Calculated properties

optPBE-vdW run on Fr2N2Br (space group C2/m), (010) surface, 9.9 Å film finished: work function Φ = 2.07 eV
HSE06 run on Zr5RhZn4 (space group P4/mmm), (110) facet, 7.0-Å-thick slab finished: work function Φ = 4.18 eV
r2SCAN run on TaVMo, (100) film, around 8 Å in thickness, indices relative to the ordered structure's axes finished: work function Φ = 3.88 eV
HSE12s run on ZrNbGa (space group I4/mmm), (100) facet, 7.6-Å-thick slab finished: work function Φ = 3.61 eV
LDA run on La2AlSi (space group Pmc2_1), (010) facet, 6.1-Å-thick slab finished: work function Φ = 3.30 eV
r2SCAN run on Fe3SnGe (space group R-3m), (10-11) facet, 17.0-Å-thick slab (remark: doubtful) finished: work function Φ = 4.62 eV
HSE06 run on AuZn5 (space group P2_1/m), (010) facet, 12.0-Å-thick slab finished: work function Φ = 3.94 eV
r2SCAN run on LaScTiIr2 (space group I-4m2), (100) facet, 6.4-Å-thick slab finished: work function Φ = 3.50 eV
r2SCAN run on Nb8Ir (space group Fmmm), (010) facet, 9.7-Å-thick slab finished: work function Φ = 3.90 eV
HISS run on SrLaO4 (space group Cm), (010) facet, 10.1-Å-thick slab finished: work function Φ = 5.22 eV
HSE03 run on CoNi2Au3Sn6 (space group C2/m), (100) facet, 12.7-Å-thick slab finished: work function Φ = 4.59 eV
HSE06 run on Mg4Sc3Ag (space group P4/mmm), (110) facet, 7.4-Å-thick slab finished: work function Φ = 3.85 eV
PBEsol run on dicalcium nitride, (11-20) film, ~7 Å thick, outermost Ca replaced by Sr finished: work function Φ = 2.12 eV
PBEsol run on LaPdNiGe2 (space group P4/nmm), (100) facet, 4.2-Å-thick slab finished: work function Φ = 3.99 eV
HSE06 run on BaGaSnSb3 (space group P21/m), (010) surface, 6.7 Å film (remark: doubtful: this k-mesh is coarse for a metal) finished: work function Φ = 4.20 eV
MS-B86bl run on PdAuIn (space group R-3m), (11-20) facet, 8.8-Å-thick slab finished: work function Φ = 4.27 eV
PBEsol run on ScFeSi, (100) film, about 10 Å thick (on the ordered crystal's own axes), with Ni for the outermost Fe finished: work function Φ = 4.18 eV
PBEsol run on ordered WSe0.5Te1.5, W-site vanadium (next to 2 Se and 4 Te) in a sheet, 1-in-12 replacement (remark: doubtful) finished: work function Φ = 5.01 eV
LDA run on V4Al5 (space group I4/mmm), (001) facet, 5.3-Å-thick slab finished: work function Φ = 4.45 eV
PBEsol run on ScHfIr2, (100) film, ≈9-Å-thick layer, film plane {110} in the underlying cubic frame, outermost Ir exchanged for Cu finished: work function Φ = 3.59 eV
WC run on Sc4SiPS2, (100) film, with a thickness of about 10 Å finished: work function Φ = 3.76 eV
r2SCAN run on Au4InSi (space group P-1), (100) facet, 4.5-Å-thick slab finished: work function Φ = 4.60 eV
PBEsol run on HfAuAl (space group P-6m2), (11-20) facet, 8.8-Å-thick slab finished: work function Φ = 4.63 eV
rev-vdW-DF2 run on IrRh (space group Pmmn), (010) facet, 11.4-Å-thick slab finished: work function Φ = 5.64 eV